First-principles data

With r²SCAN, we obtain for InAg2Sb [Pmm2, No. 25] (remark: doubtful: the cell and its end members may not have kept one structure) an energy relative to the composition-weighted average of Ag3Sb and In3Sb in their Pmm2 forms of 32.17 meV atom⁻¹.